According to DFT (r2SCAN), Ac₂AgIn₃ [Cm] has a density of states at the Fermi level of 0.52 per eV per atom.

At the DFT (r2SCAN) level, ZrTiCu2 [P4/mmm] shows a density of states at the Fermi level of 0.52 per eV per atom.

According to DFT (r2SCAN), hexagonal close-packed nickel has a density of states at the Fermi level of 1.53 per eV per atom.

At the DFT (r2SCAN) level, Au3InAl [P21/m] shows a density of states at the Fermi level of 0.26 per eV per atom.

According to DFT (r2SCAN), VFeSi [Amm2] has a density of states at the Fermi level of 0.66 per eV per atom.

At the DFT (r2SCAN) level, Zr₂Au₃Al [Fmmm] shows a density of states at the Fermi level of 0.52 per eV per atom.

According to DFT (r2SCAN), SrTi₂Pt₂ [I4/mmm] has a density of states at the Fermi level of 0.63 per eV per atom.

According to DFT (r2SCAN), PuPt₂GeH [Cmcm] has a density of states at the Fermi level of 0.42 per eV per atom.

According to DFT (r2SCAN), Mg₃Ni₆Ga₂ [Im-3m] has a density of states at the Fermi level of 0.47 per eV per atom.

At the DFT (r2SCAN) level, Zr2PTe [R3m] shows a density of states at the Fermi level of 0.52 per eV per atom.

At the DFT (r2SCAN) level, HfVPd14 [P4/mmm] shows a density of states at the Fermi level of 0.97 per eV per atom.

According to DFT (r2SCAN), Sc2MgFe [P4/mmm] has a density of states at the Fermi level of 0.77 per eV per atom.

According to DFT (r2SCAN), CaPtGe [P2₁/c] has a density of states at the Fermi level of 0.20 per eV per atom.

According to DFT (r2SCAN), LaNiZnAl [R3m] has a density of states at the Fermi level of 0.80 per eV per atom.

At the DFT (r2SCAN) level, Ca₂ZnSn₃ [P6₃/mmc] shows a density of states at the Fermi level of 0.10 per eV per atom.

At the DFT (r2SCAN) level, LaPt₄Zn [F-43m] shows a density of states at the Fermi level of 0.35 per eV per atom.

According to r2SCAN+U, Pu3Cl3F5 [P-62m] has a density of states at the Fermi level of 0.86 per eV per atom.

According to DFT (r2SCAN), NiAl2 [I4/mcm] has a density of states at the Fermi level of 0.35 per eV per atom.

At the DFT (r2SCAN) level, BaCaMg₂In₄ [R-3m] shows a density of states at the Fermi level of 0.28 per eV per atom.

According to DFT (r2SCAN), Lu2RuRh [Fm-3m] has a density of states at the Fermi level of 0.43 per eV per atom.

According to DFT (r2SCAN), Ba₃Ga₅ [Cmcm] has a density of states at the Fermi level of 0.44 per eV per atom.

According to DFT (r2SCAN), La2Ni3RhSn4 [P-4m2] has a density of states at the Fermi level of 0.55 per eV per atom.

At the DFT (r2SCAN) level, YNi₉In₂ [P4/mbm] shows a density of states at the Fermi level of 0.76 per eV per atom.

At the DFT (r2SCAN) level, Zr₂Co₅B₄ [Fmmm] shows a density of states at the Fermi level of 0.42 per eV per atom.

According to r2SCAN+rVV10, Ta₂PdSe₆ [C2/m] has a density of states at the Fermi level of 0.14 per eV per atom.

At the DFT (r2SCAN) level, LaNi9Ge4 [I4/mcm] shows a density of states at the Fermi level of 0.83 per eV per atom.

According to DFT (r2SCAN), Ni₂CoSe₄ [P-1] has a density of states at the Fermi level of 0.40 per eV per atom.

According to r2SCAN+rVV10, ScSe₂S [Cmcm] has a density of states at the Fermi level of 0.14 per eV per atom.

At the DFT (r2SCAN) level, La₂Au₃Al [Fmmm] shows a density of states at the Fermi level of 0.77 per eV per atom.

At the r2SCAN+rVV10 level, LaMg₅Sb₄ [P-3m1] shows a density of states at the Fermi level of 0.25 per eV per atom.

At the DFT (r2SCAN) level, Dy₄RhIn [F-43m] shows a density of states at the Fermi level of 0.51 per eV per atom.

At the DFT (r2SCAN) level, Sr₃YIr₈ [R3m] shows a density of states at the Fermi level of 0.72 per eV per atom.